Calculated properties

* o-HfO2 [No. 29], complex formed by titanium replacing hafnium and scandium replacing hafnium, charge 0, spin 1/2, about C1 symmetry, nucleus: O with 3 Hf at 2.13 to 2.21 Å and 1 Ti at 2.28 Å, 2.61 Å from the atom with the most spin: hybrid DFT (HSE06) (remark: a lower, rearranged state exists; the electron may be partly the host's own) principal ¹⁷O hyperfine value (smallest in size) -2.73 MHz, principal ¹⁷O hyperfine value (middle in size) -2.95 MHz, principal ¹⁷O hyperfine value (largest in size) -23.1 MHz, core-polarization part of the isotropic ¹⁷O hyperfine coupling 5.44 MHz
* aqueous Al-N scission with HCl as the etching species (AlF2(H2O)-NHAl(OH)2(H2O) cluster for AlN), explicit solvation by 3 extra waters, 1 molar etchant in preassociated form, bond from metal to entering group formed first: ωB97M-V/SMD//B3LYP-D4 (remark: this method missed its lab check; includes the metal's uptake of water; the metal may hold too few waters; forms with a further bridge, which can be much lower, were left out) Gibbs energy of the reactant complex relative to the separated reactants (25 °C) -45.4 kJ/mol, Gibbs energy of the first transition state relative to the separated reactants (Al-Cl forms and H transfer, 25 °C) -10.1 kJ/mol, Gibbs energy of the intermediate relative to the separated reactants (with the bond whole and a new group other than water on the metal, 25 °C) -33.1 kJ/mol, Gibbs energy of the second transition state relative to the separated reactants (Al-N breaks, 25 °C) 28.0 kJ/mol, Gibbs energy of the product complex relative to the separated reactants (25 °C) -82.6 kJ/mol
* gaseous SiH3(NHtBu), name: (tert-butylamino)silane: G0W0@ωB97X-D3(BJ)//ωB97X-D3(BJ) binding energy of occupied level 7 (counted from the highest, with levels of like energy grouped) 13.6 eV, binding energy of occupied level 8 (counted from the highest, with levels of like energy grouped) 14.1 eV, binding energy of occupied level 9 (counted from the highest, with levels of like energy grouped) 14.5 eV, binding energy of occupied level 10 (counted from the highest, with levels of like energy grouped) 15.5 eV, binding energy of occupied level 11 (counted from the highest, with levels of like energy grouped) 16.2 eV, binding energy of occupied level 12 (counted from the highest, with levels of like energy grouped) 17.8 eV
* 3C-SiC [F-43m], Al on Si's site next to C on Si's site, in its lowest form at each charge: hybrid DFT (HSE06) (remark: not checked against measurements) change in formation energy at a hydrostatic volume change of -1.5% (charge -1, Fermi level at the valence band top) -139 meV, change in formation energy at a hydrostatic volume change of +1.5% (charge -1, Fermi level at the valence band top) 132 meV, change in formation energy at -2% biaxial strain in the (001) plane in the most favourable orientation (charge -1, Fermi level at the valence band top) -360 meV, change in formation energy at +2% biaxial strain in the (001) plane in the most favourable orientation (charge -1, Fermi level at the valence band top) 43 meV, change in formation energy at -1% strain under uniaxial stress along [110] in the most favourable orientation (charge -1, Fermi level at the valence band top) -142 meV, change in formation energy at +1% strain under uniaxial stress along [110] in the most favourable orientation (charge -1, Fermi level at the valence band top) 6 meV
* bare Mo(110) substrate, ordered monolayer of the alcohol C10H5F17O (R-OH → RO* + ½ H2, R = 1H,1H,2H,2H-perfluorodecyl), coverage 2.86 molecules nm⁻², 1 per surface cell: BEEF-vdW on rev-vdW-DF2 geometries (remark: this kind of calculation missed its lab check; such changes were mostly too negative) change in work function on coating -0.57 eV
* rutile SnO2, complex formed by antimony replacing tin and gallium replacing tin, charge +1, spin 1/2, about Cs symmetry, nucleus: Ga with 6 O at 1.96 to 2.16 Å, part of the defect, 2.16 Å from the atom with the most spin: hybrid DFT (HSE06) (remark: the isotropic part lacks core polarization) principal ⁶⁹Ga hyperfine value (smallest in size) -30.7 MHz, principal ⁶⁹Ga hyperfine value (middle in size) -32.1 MHz, principal ⁶⁹Ga hyperfine value (largest in size) -33.2 MHz
* orthorhombic Sb2Se3, interstitial molybdenum atom, each chemical potential set to the energy per atom of the pure element: rev-vdW-DF2 with HSE06 band edges (remark: a lower state may be missing; not checked against measurements) formation energy with Fermi level in mid gap 1.22 eV, most stable charge with Fermi level in mid gap 3 e
* the aqueous cleavage of the Al-N bond of Al(NH2)2(NH3)-NHAl(NH2)2(NH3) (a cluster model of AlN) by OH⁻, 3 further explicit waters, etchant at 1 mol/L, hydrolysis: PBE0-D3(BJ)/SMD//B3LYP-D4 (remark: this method missed its lab check; the change with temperature is unreliable; a structure keeps a stray imaginary mode; the metal has fewer neighbors than in many solids, so may react far more easily than its film; the metal may hold too few waters; ωB97M-V's barriers on metals are below measured ones; forms with a further bridge, which can be much lower, were left out) log10 of the Eyring rate per bond in s⁻¹ (80 °C, 1 mol/L of etchant) 7.7
* amorphous gallium zinc oxide with an atomic Ga:Zn ratio of 1:2, O atom (bonded to 3 Zn; 3.53 Å from the defect) at an O vacancy (charge +2; the missing O was bonded to 1 Ga and 3 Zn; nearest metals Zn at 2.3 Å, Zn at 2.8 Å, Zn at 3.3 Å, Zn at 3.3 Å and Zn at 3.6 Å): HSE06 on r²SCAN geometries (remark: such values missed their lab check; a learned potential made the glass; includes a lasting rearrangement of the glass) quadrupole coupling C_Q of ¹⁷O 5.90 MHz
* amorphous indium gallium oxide with an atomic In:Ga ratio of 1:2, Ga atom (bonded to 5 O; 3.33 Å from the defect) (the higher in coupling of 2 such) at interstitial H (charge +1; as a hydroxyl; nearest metals Ga at 2.3 Å, Ga at 2.5 Å, Ga at 2.6 Å, In at 2.8 Å and In at 2.9 Å): LAK on r²SCAN geometries (remark: such values missed their lab check; a learned potential made the glass) quadrupole coupling C_Q of ⁷¹Ga -9.3 MHz
* amorphous In-Ga-Zn oxide (In:Ga:Zn = 1:4:1), O atom (bonded to 3 Ga; to 4 Ga without the defect; 3.60 Å from the defect) at interstitial H (charge -1; as a hydroxyl; nearest metals Ga at 2.5 Å, Zn at 2.5 Å, Ga at 2.5 Å, Ga at 2.5 Å and Ga at 2.7 Å): DFT (r2SCAN) (remark: not checked against measurements; a learned potential made the glass; metals trap two of the electrons, and in HSE06 such forms are almost never as stable as charge +1; includes a lasting rearrangement of the glass; without the cell's charged background, about 0.2 eV higher per unit of positive charge; with the core hole its sign may differ) initial-state O 1s binding-energy shift (relative to its element's mean in the defect-free film) 0.10 eV, initial-state O 1s binding-energy shift (relative to the same atom without the defect) 0.05 eV
* ZrHfO4 [No. 7], interstitial nitrogen atom, spin magnetic moments of 0 and 1 μB in charge states -1 and -2, respectively: hybrid DFT (HSE06) (remark: one charge is never the lowest (negative U)) transition level above valence band (-1/-2) 4.23 eV, transition level below conduction band (-1/-2) 1.39 eV
* zincblende BN, interstitial fluorine atom, charge state -1: r²SCAN + T-matrix (remark: not checked against measurements; the defect's scattering is probably a little low; a charged defect's resonance can depend on the cell's size) lowest resonant phonon-scattering frequency (sharp or broad, from the scattering phase shifts) 7.9 THz
* amorphous gallium zinc oxide with an atomic Ga:Zn ratio of 2:1, O atom (bonded to 1 Ga and 2 Zn at 1.81 to 1.92 Å), sample 7, generated by quenching, no defect introduced: DFT (r2SCAN) (remark: such values missed their lab check; a learned potential made the glass) quadrupole coupling C_Q of ¹⁷O 5.73 MHz, field-gradient asymmetry η 0.52
* bromellite (BeO), complex formed by fluorine replacing oxygen and boron replacing beryllium, charge -2, atom: Be with 2 O at 1.65 to 1.67 Å, 1 F at 1.73 Å and 1 B at 1.90 Å, 1.7 Å from the defect: r²SCAN ΔSCF (remark: such values missed their lab check, which had only other elements; functionals differ on Be's initial-state shifts) initial-state part of the Be 1s shift (relative to the perfect crystal) -1.53 eV, final-state (screening) part of the Be 1s shift (relative to the perfect crystal) -0.50 eV
* Al3Ti [No. 139], V_Ti–Br complex: DFT (r2SCAN) (remark: not checked against measurements) log10 of the vacancies per host atom needed to trap half of the Br (100 °C) -48.0, log10 of the vacancies per host atom needed to trap half of the Br (400 °C) -26.6, log10 of the vacancies per host atom needed to trap half of the Br (800 °C) -16.8
* gaseous PdCpH, name: (cyclopentadienyl)hydridopalladium: G0W0@ωB97X-D3(BJ)//ωB97X-D3(BJ) (remark: not checked against measurements) binding energy of occupied level 1 (counted from the highest, with levels of like energy grouped) 7.6 eV, binding energy of occupied level 2 (counted from the highest, with levels of like energy grouped) 8.4 eV, binding energy of occupied level 3 (counted from the highest, with levels of like energy grouped) 9.7 eV, binding energy of occupied level 4 (counted from the highest, with levels of like energy grouped) 10.5 eV, binding energy of occupied level 5 (counted from the highest, with levels of like energy grouped) 10.6 eV, binding energy of occupied level 6 (counted from the highest, with levels of like energy grouped) 12.0 eV
* amorphous In-Ga-Zn oxide (In:Ga:Zn = 4:1:1), O atom (neighbours Zn at 1.91 Å (which has 4 O), In at 2.07 Å (5 O), In at 2.15 Å (4 O); 3.46 Å from the defect) at an O vacancy (charge 0; the missing O was bonded to 3 In and 1 Zn; nearest metals In at 1.9 Å, In at 2.2 Å, Zn at 2.5 Å, In at 2.6 Å and Ga at 3.2 Å): DFT (r2SCAN) (remark: not checked against measurements; a learned potential made the glass; with the core hole its sign may differ) initial-state O 1s binding-energy shift (relative to its element's mean in the defect-free film) -0.40 eV, initial-state O 1s binding-energy shift (relative to the same atom without the defect) -0.74 eV
* diamond cubic Si [Fd-3m], vacancy of Si next to interstitial Li, charge +1, spin 1, about C3v symmetry, nucleus: Si with 4 Si at 2.35 to 2.39 Å, 6.68 Å from the atom with the most spin, mean of 3 alike: DD-PBE0 on HSE06 geometries (remark: the isotropic part lacks core polarization) isotropic ²⁹Si hyperfine coupling a 1.44 MHz, axial ²⁹Si hyperfine coupling b (A∥ = a + 2b) 0.70 MHz
* adsorbate-free Pd(111), surface Pd atom (bonded to 9 Pd, and to O of the adsorbate; 0.1 Å above the adsorbate-free surface's top heavy atom) beside intact adsorbed EtOH, coverage 0.95 × 10¹⁴ cm⁻²: r²SCAN ΔSCF on r²SCAN+rVV10 geometries core-level Pd 3d5/2 binding energy (from the Fermi level, calibrated to one measured line) 334.95 eV, core-level Pd 3d5/2 binding-energy shift (relative to the substrate's own line) -0.13 eV, initial-state part of the Pd 3d5/2 shift (relative to the substrate's own line) -0.12 eV, final-state (screening) part of the Pd 3d5/2 shift (relative to the substrate's own line) -0.01 eV
* C-on-N substitution close to the Al2O3/GaN(0001) heterointerface, 1.5 Å from the Al2O3/Ga-face GaN(0001) interface (interface 1), on the GaN side: TASK (remark: one site in one model; a metastable level in HSE06; the same calculation in HSE06 missed its lab check) transition level above valence band of GaN (0/-1) 0.39 eV
* hexagonal La2O3 [P-3m1], Hf on La's site next to a vacancy of O, charge -2, spin 3/2, on the O site with 4 La at a mean 2.39 Å, about C3v symmetry, nucleus: La with 7 O at 2.36 to 2.80 Å, 3.69 Å from the atom with the most spin: PBEsol on HSE06 geometries (remark: the ground state is unsure) net spin on the atom (in its Voronoi cell) 0.151 electrons
* SiH2Cl2 adsorbed on Si-terminated CoSi2(111) precovered with 0.7 iPr-dad per nm², 1.49 nm² cell, iPr-dad: 1,4-diisopropyl-1,4-diazabutadiene: rev-vdW-DF2 net Bader charge on the adsorbate -0.05 e, work function change on adsorption 0.07 eV, highest harmonic wavenumber of the adsorbate 2202 cm-1
* amorphous indium gallium oxide with an atomic In:Ga ratio of 3:1, In atom (bonded to 5 O; 3.41 Å from the defect) at interstitial H (charge -1; as a hydroxyl; nearest metals Ga at 2.3 Å, In at 2.4 Å, Ga at 2.6 Å, In at 2.6 Å and In at 3.4 Å): LAK on r²SCAN geometries (remark: such values missed their lab check, which had only other elements; a learned potential made the glass; it may ionize in a larger cell; metals trap two of the electrons, and in HSE06 such forms are almost never as stable as charge +1) quadrupole coupling C_Q of ¹¹⁵In -288 MHz
* transfer of an acetylacetonate ligand from Ru(acac)(CO)2* to the Ru(10-15) surface, leaving Ru(CO)2*, acac: acetylacetonate: RPBE//rev-vdW-DF2 (remark: the barrier may be too low, as DFT didn't follow the whole path) activation barrier from the adsorbed reactant 0.22 eV
* Al2Au [No. 225], freestanding 1.73 nm (111) film, 15 atomic planes, both surfaces ending in Al 0.87 Å above the adjacent Au plane as cut: RPBE on rescaled r²SCAN geometries (remark: not checked against measurements) excess energy over the bulk crystal (0 K) 0.126 eV/atom, excess energy per nominal surface area (0 K) 0.94 J/m²
* amorphous gallium zinc oxide with an atomic Ga:Zn ratio of 1:5, Zn atom (with a share of the trapped electrons; neighbours O at 1.92, 1.97 and 2.11 Å; nearest metal Zn at 2.38 Å; 1.75 Å from the defect) at an O vacancy (charge 0; the missing O was bonded to 4 Zn; nearest metals Zn at 1.6 Å, Zn at 1.7 Å, Zn at 1.9 Å, Zn at 2.4 Å and Zn at 3.1 Å): DFT (r2SCAN) (remark: such values missed their lab check; a learned potential made the glass) quadrupole coupling C_Q of ⁶⁷Zn 20.1 MHz, field-gradient asymmetry η 0.22
* amorphous Ga-Zn oxide (Ga:Zn = 5:1), O atom (bonded to 2 Ga and 1 Zn; 3.18 Å from the defect) at an O vacancy holding one H (charge +1; as H on metal; the missing O was bonded to 3 Ga; nearest metals Ga at 1.6 Å, Ga at 1.9 Å, Ga at 3.0 Å, Ga at 3.2 Å and Ga at 3.6 Å): DFT (r2SCAN) (remark: such values missed their lab check; a learned potential made the glass; includes a lasting rearrangement of the glass; the sign means little, as η is near 1) quadrupole coupling C_Q of ¹⁷O 5.60 MHz, field-gradient asymmetry η 0.96
* rutile GeO2 [P42/mnm], Ni on Ge's site, charge -2, spin 1, about D2h symmetry, nucleus: Ni with 6 O at 1.99 to 2.01 Å, part of the defect and with the most spin: DD-PBE0 on HSE06 geometries (remark: not checked against measurements) quadrupole coupling eQVzz/h of ⁶¹Ni -1.42 MHz
* near-interfacial B_Si defect with H incorporated in Si4O5N2-on-Si(001), located in Si, interface 1 at a distance of 7.7 Å: DFT (r2SCAN) (remark: one site in one model; not checked against measurements) passivation reaction energy (negative if exothermic) exchanging atoms with H2 molecules (Fermi level at mid-gap of Si) 0.50 eV
* non-crystalline GeS2, reaction S-S + H2O → S-OH + H-S of one molecule with one S-S bond, representative site, S–S bond 2.02 Å, attacked S bound to 1 S and 1 Ge, leaving S bound to 1 S and 1 Ge at 105° to the bond: r²SCAN on r²SCAN+rVV10 geometries (remark: barely checked against measurements; a learned potential made the glass; probably about 0.2 eV too low, to judge by coupled cluster on molecules; the highest of 2 saddles) transition-state energy (relative to the free gas and the empty glass) 2.56 eV, activation barrier (from the molecule's lowest state beside the bond) 2.74 eV
* reactant complex of the protolysis reaction Mo(N(CH3)2)4 + HCOOH → Mo(N(CH3)2)3(HCOO) + HN(CH3)2 in the gas phase, spin multiplicity 1: ωB97X-D3(BJ) entropy at 298 K and 1 bar relative to the separated reactants -155.9 J/(mol K), total Hirshfeld charge on the first reactant's atoms 0.12 e